Computed values

crystal	space group	system	theory	result
Pd6Au2Mg3Cd	No. 107	-	r2SCAN+rVV10	formation energy -0.50 eV atom⁻¹
NaLiCdO2	No. 156	+3% (11-20) biaxial strain	MACE-MPA-0 (machine-learned potential)	strain energy 7.355 meV atom⁻¹; average in-plane normal stress (+ tensile, − compressive) 2.843 GPa
La3AlS6	No. 156	-	HSE06	theoretical E_g^dir 1.841 eV; reciprocal of the direction-averaged inverse hole effective mass 0.509 m_e
Sr4BiMoH4	Cmmm	-	HSE06	formation energy -0.28 eV atom⁻¹